Calculated properties

With rev-vdW-DF2//r²SCAN+rVV10, we obtain for the reaction MoO2Cl2 → MoO2Cl* + Cl* at a full inhibitor layer of acetic acid (bound by AcOH → C2H3O2* + ½ H2; 7.2 per nm²), less one molecule per cell, on Pt(111) (clean surface) (surface cell area 1.67 nm²) (remark: not checked against measurements; an inhibitor lifts off the surface, over an unknown barrier; includes a rearrangement of the surface; the inhibitors move aside, over an unknown barrier; the top may be a constrained point on the way into the layer) a ΔE‡ relative to the separated reactants of -0.27 eV and a shift of the transition-state energy by the inhibitor, inhibited less uninhibited surface, each at its best site of 0.82 eV.

With transition-state theory on ωB97M-V//r²SCAN+rVV10, we obtain for the reaction [C2H3O2]* + MoO2(acac)2 → acac* + [C2H3O2]MoO2(acac)* (MoO2(acac)2 = bis(acetylacetonato)dioxomolybdenum) at a full inhibitor layer of acetic acid (bound by AcOH + OH* → C2H3O2* + H2O; 5.4 per nm²), less one molecule per cell, on a-Al2O3 with an OH site density of 7.2 sites/nm² (10 Pa gas pressure, 1.11 nm² cell) (remark: not checked against measurements; from a constrained structure, not a true saddle; one patch of a glass that a learned potential made; the product can fall back, so it assumes a further step that takes 1 s; the reference layer relaxed to a lower form; the slab has a lower form; with estimated vibrations) a base-10 logarithm of the per-site net rate in s⁻¹ at 150 °C, assuming no competing reactions of -22.1, a base-10 logarithm of the per-site net rate in s⁻¹ at 250 °C, assuming no competing reactions of -20.7 and a base-10 logarithm of the per-site net rate in s⁻¹ at 350 °C, assuming no competing reactions of -20.2.